Task: estimate the transition-state theory with Eckart tunneling on ωB97M-V//ωB97X-D3(BJ) result for the gas-phase protolysis MoHCp(CO)3 + HI → MoHI(CO)3 + CpH (remark: this method missed its lab check on rates).
Answer: decadic logarithm of the fraction of reactive collisions in the infinite-pressure limit at 100 °C -23.3, decadic logarithm of the fraction of reactive collisions in the infinite-pressure limit at 200 °C -19.2, decadic logarithm of the fraction of reactive collisions in the infinite-pressure limit at 300 °C -16.6 and decadic logarithm of the fraction of reactive collisions in the infinite-pressure limit at 400 °C -14.7

Task: estimate the transition-state theory with Eckart tunneling on ωB97M-V//ωB97X-D3(BJ) result for the gas-phase abstraction Co(EtCp)2 + CH3 → Co(cyclo[C(CH2CH2)CHCHCHCH])(EtCp) + CH4 (remark: not checked against measurements).
Answer: decadic logarithm of the fraction of reactive collisions in the infinite-pressure limit at 100 °C -10.5, decadic logarithm of the fraction of reactive collisions in the infinite-pressure limit at 200 °C -9.4, decadic logarithm of the fraction of reactive collisions in the infinite-pressure limit at 300 °C -8.6 and decadic logarithm of the fraction of reactive collisions in the infinite-pressure limit at 400 °C -8.0

Q: What does transition-state theory with Eckart tunneling on ωB97M-V//ωB97X-D3(BJ) give for the gas-phase oxidative addition Ru(CH2CHCH2)2 + N2H4 → Ru(CH2CHCH2)2(NH2)2 (remark: this method missed its lab check on rates; spin-contaminated; may be far slower at low pressure)?
A: The decadic logarithm of the fraction of reactive collisions in the infinite-pressure limit at 100 °C is -9.9, the decadic logarithm of the fraction of reactive collisions in the infinite-pressure limit at 200 °C is -9.1, the decadic logarithm of the fraction of reactive collisions in the infinite-pressure limit at 300 °C is -8.5 and the decadic logarithm of the fraction of reactive collisions in the infinite-pressure limit at 400 °C is -8.0.

Q: What does transition-state theory with Eckart tunneling on ωB97M-V//ωB97X-D3(BJ) give for the gas-phase ligand exchange Rh(CH2CHCH2)(CO)2 + SiCl(CH3)3 → RhCl(CO)2 + Si(CH2CHCH2)(CH3)3 (remark: not checked against measurements)?
A: The decadic logarithm of the fraction of reactive collisions in the infinite-pressure limit at 100 °C is -22.9, the decadic logarithm of the fraction of reactive collisions in the infinite-pressure limit at 200 °C is -19.5, the decadic logarithm of the fraction of reactive collisions in the infinite-pressure limit at 300 °C is -17.3 and the decadic logarithm of the fraction of reactive collisions in the infinite-pressure limit at 400 °C is -15.7.

Task: estimate the transition-state theory with Eckart tunneling on ωB97M-V//ωB97X-D3(BJ) result for the gas-phase abstraction Rh(EtCp)(CO)2 + CH3 → Rh(cyclo[C(CHCH3)CHCHCHCH])(CO)2 + CH4 (remark: not checked against measurements).
Answer: decadic logarithm of the fraction of reactive collisions in the infinite-pressure limit at 100 °C -8.8, decadic logarithm of the fraction of reactive collisions in the infinite-pressure limit at 200 °C -8.0, decadic logarithm of the fraction of reactive collisions in the infinite-pressure limit at 300 °C -7.3 and decadic logarithm of the fraction of reactive collisions in the infinite-pressure limit at 400 °C -6.8

Q: What does transition-state theory with Eckart tunneling on ωB97M-V//ωB97X-D3(BJ) give for the gas-phase oxygen transfer Ru(CH3)Cp(CO) + N2O → RuO(CH3)Cp(CO) + N2 (remark: this method missed its lab check on rates; spin-contaminated; needs a change of spin, so may be far slower; a far lower saddle may exist)?
A: The log10 P_rxn (per collision, singlet channel, T = 100 °C, high-pressure limit) is -13.0, the log10 P_rxn (per collision, singlet channel, T = 200 °C, high-pressure limit) is -11.3, the log10 P_rxn (per collision, singlet channel, T = 300 °C, high-pressure limit) is -10.1 and the log10 P_rxn (per collision, singlet channel, T = 400 °C, high-pressure limit) is -9.3.

Task: estimate the transition-state theory with Eckart tunneling on ωB97M-V//ωB97X-D3(BJ) result for the protonolysis channel of the gas-phase VCl4 + (CH3)2NNH2 reaction leading to V(CH3N(CH3)NH)Cl3 + HCl (remark: this method missed its lab check on rates; overstated, as the saddle lies below the reactants).
Answer: decadic logarithm of the fraction of reactive collisions in the infinite-pressure limit at 100 °C -3.2, decadic logarithm of the fraction of reactive collisions in the infinite-pressure limit at 200 °C -3.7, decadic logarithm of the fraction of reactive collisions in the infinite-pressure limit at 300 °C -4.1 and decadic logarithm of the fraction of reactive collisions in the infinite-pressure limit at 400 °C -4.2

Q: What does transition-state theory with Eckart tunneling on ωB97M-V//ωB97X-D3(BJ) give for WBr2F3 + HF → WBrF4 + HBr (gas-phase protonolysis) (remark: this method missed its lab check on rates; overstated, as the saddle lies below the reactants; strong spin-orbit coupling is left out)?
A: The decadic logarithm of the fraction of reactive collisions in the infinite-pressure limit at 100 °C is -2.2, the decadic logarithm of the fraction of reactive collisions in the infinite-pressure limit at 200 °C is -2.7, the decadic logarithm of the fraction of reactive collisions in the infinite-pressure limit at 300 °C is -3.0 and the decadic logarithm of the fraction of reactive collisions in the infinite-pressure limit at 400 °C is -3.2.

Q: What does transition-state theory with Eckart tunneling on ωB97M-V//ωB97X-D3(BJ) give for the gas-phase reaction HfCpCl3 + Si(OH)(OSiH3)3 → Hf(OH)Cl3 + Si(OSiH3)3(cyclo[CHCHCHCHCH]) (second reactant: a molecular model of a lone silanol; surface modeled: silica) (remark: not checked against measurements; another of the model's groups binds in the highest saddle, which may lie too low)?
A: The decadic logarithm of the fraction of reactive collisions in the infinite-pressure limit at 100 °C is -25.1, the decadic logarithm of the fraction of reactive collisions in the infinite-pressure limit at 200 °C is -21.8, the decadic logarithm of the fraction of reactive collisions in the infinite-pressure limit at 300 °C is -19.6 and the decadic logarithm of the fraction of reactive collisions in the infinite-pressure limit at 400 °C is -18.0.

Task: estimate the transition-state theory with Eckart tunneling on ωB97M-V//ωB97X-D3(BJ) result for AlF2I + HI → AlFI2 + HF (gas-phase protonolysis) (remark: this method missed its lab check on rates).
Answer: decadic logarithm of the fraction of reactive collisions in the infinite-pressure limit at 100 °C -5.3, decadic logarithm of the fraction of reactive collisions in the infinite-pressure limit at 200 °C -4.5, decadic logarithm of the fraction of reactive collisions in the infinite-pressure limit at 300 °C -4.2 and decadic logarithm of the fraction of reactive collisions in the infinite-pressure limit at 400 °C -4.1

Task: estimate the transition-state theory with Eckart tunneling on ωB97M-V//ωB97X-D3(BJ) result for the ligand-exchange pathway from IrCl(CO)3 + SiH2I2 to IrI(CO)3 + SiH2ClI in the gas phase (remark: not checked against measurements).
Answer: decadic logarithm of the fraction of reactive collisions in the infinite-pressure limit at 100 °C -13.7, decadic logarithm of the fraction of reactive collisions in the infinite-pressure limit at 200 °C -12.1, decadic logarithm of the fraction of reactive collisions in the infinite-pressure limit at 300 °C -11.1 and decadic logarithm of the fraction of reactive collisions in the infinite-pressure limit at 400 °C -10.4

Task: estimate the transition-state theory with Eckart tunneling on ωB97M-V//ωB97X-D3(BJ) result for the gas-phase abstraction pathway from Ga(CH3)3 + F to Ga(CH2)(CH3)2 + HF (remark: in ωB97M-V at 300 °C it's limited by collisions, so only an upper bound; overstated, as the saddle lies below the reactants; the pair may be trapped as a complex).
Answer: decadic logarithm of the fraction of reactive collisions in the infinite-pressure limit at 100 °C 0.0, decadic logarithm of the fraction of reactive collisions in the infinite-pressure limit at 200 °C 0.0, decadic logarithm of the fraction of reactive collisions in the infinite-pressure limit at 300 °C 0.0 and decadic logarithm of the fraction of reactive collisions in the infinite-pressure limit at 400 °C 0.0

Task: estimate the transition-state theory with Eckart tunneling on ωB97M-V//ωB97X-D3(BJ) result for the gas-phase abstraction Zr(N(CH3)2)4 + H → Zr(CH3NCH2)(N(CH3)2)3 + H2 (remark: not checked against measurements).
Answer: decadic logarithm of the fraction of reactive collisions in the infinite-pressure limit at 100 °C -3.3, decadic logarithm of the fraction of reactive collisions in the infinite-pressure limit at 200 °C -2.9, decadic logarithm of the fraction of reactive collisions in the infinite-pressure limit at 300 °C -2.7 and decadic logarithm of the fraction of reactive collisions in the infinite-pressure limit at 400 °C -2.5

Task: estimate the transition-state theory with Eckart tunneling on ωB97M-V//ωB97X-D3(BJ) result for TiClI3 + HCl → TiCl2I2 + HI (gas-phase protonolysis) (remark: this method missed its lab check on rates).
Answer: decadic logarithm of the fraction of reactive collisions in the infinite-pressure limit at 100 °C -11.9, decadic logarithm of the fraction of reactive collisions in the infinite-pressure limit at 200 °C -10.0, decadic logarithm of the fraction of reactive collisions in the infinite-pressure limit at 300 °C -8.8 and decadic logarithm of the fraction of reactive collisions in the infinite-pressure limit at 400 °C -7.9

Q: What does transition-state theory with Eckart tunneling on ωB97M-V//ωB97X-D3(BJ) give for the gas-phase abstraction reaction of SiHCl3 with GeH3 to give SiHCl2 and GeH3Cl?
A: The decadic logarithm of the fraction of reactive collisions in the infinite-pressure limit at 100 °C is -16.6, the decadic logarithm of the fraction of reactive collisions in the infinite-pressure limit at 200 °C is -13.8, the decadic logarithm of the fraction of reactive collisions in the infinite-pressure limit at 300 °C is -11.9 and the decadic logarithm of the fraction of reactive collisions in the infinite-pressure limit at 400 °C is -10.6.

Task: estimate the transition-state theory with Eckart tunneling on ωB97M-V//ωB97X-D3(BJ) result for the gas-phase protolysis RuO(OH)F3 + H2O → RuO(OH)2F2 + HF (remark: this method missed its lab check on rates).
Answer: decadic logarithm of the fraction of reactive collisions in the infinite-pressure limit at 100 °C -6.8, decadic logarithm of the fraction of reactive collisions in the infinite-pressure limit at 200 °C -6.5, decadic logarithm of the fraction of reactive collisions in the infinite-pressure limit at 300 °C -6.2 and decadic logarithm of the fraction of reactive collisions in the infinite-pressure limit at 400 °C -6.0